First-principles data

Within v2-sregTM, CaPd2GeSi (space group I4mm) is found to have a N(E) within ~0.2 eV of E_F of 0.524 states/eV per atom. Within DFT-PBEsol, the (11-20) surface plane of Sc2N (space group R-3m) (6.4 Å thick film) is found to have a N(E) within ~0.2 eV of E_F of 1.043 states/eV per atom. Within HISS, the (001) surface plane of Al12Si (space group Im-3) (3.8 Å thick film) (remark: doubtful) is found to have a N(E) within ~0.2 eV of E_F of 0.466 states/eV per atom. Within DFT (LDA), a nanosheet of Zr3TaSe7Te (space group Cm) (1L) is found to have a N(E) within ~0.2 eV of E_F of 0.379 states/eV per atom.